Computed values

* Ag2CuSn in Pmn21: PBEsol formation energy per atom 0.01 eV atom⁻¹
* zirconium mononitride in P6$_3$/mmc, No. 194: r2SCAN (remark: doubtful: it includes the strain energy of another functional's geometry) formation energy per atom -1.94 eV atom⁻¹; vs expt.: ZrN (B1, Fm-3m): formation enthalpy = -365.5 kJ/mol
* ordered GeSe$_{1.5}$S$_{0.5}$ in Cm, No. 8: PBE+D3(BJ) formation energy per atom -0.23 eV atom⁻¹
* Y$_4$BiSbS$_3$ in P$\bar{6}$m2, No. 187: revPBE (remark: doubtful: it includes the strain energy of another functional's geometry) formation energy per atom -1.44 eV atom⁻¹
* SnPb2GeSe4 in P4/mmm: optB88-vdW formation energy per atom -0.52 eV atom⁻¹
* BaSrCd2 in Fm-3m: LDA formation energy per atom -0.31 eV atom⁻¹
* GeP in C2/m: PBE+D3(BJ) formation energy per atom -0.02 eV atom⁻¹; vs expt.: formation enthalpy = -21 kJ/mol (298.15 K)
* Ba$_3$Cd$_2$Sb$_4$ in C2/m, No. 12: PET-OMat-S (machine-learned potential) formation energy per atom -0.77 eV atom⁻¹
* ordered In$_{0.25}$Ga$_{0.75}$Sb in P$\bar{4}$3m, No. 215: PBE formation energy per atom -0.14 eV atom⁻¹
* ordered Sc$_{0.6}$In$_{0.4}$N in C2/m, No. 12: WC (remark: doubtful: it includes the strain energy of another functional's geometry) formation energy per atom -1.37 eV atom⁻¹
* ordered In$_{0.5}$Ga$_{0.5}$S$_{0.75}$Te$_{0.25}$ in Cm, No. 8: PET-OMAD-S+D3(BJ) (machine-learned potential) formation energy per atom -0.51 eV atom⁻¹
* TaMoTeSe3, sheet: PET-OMAD-S (machine-learned potential) formation energy per atom -0.66 eV atom⁻¹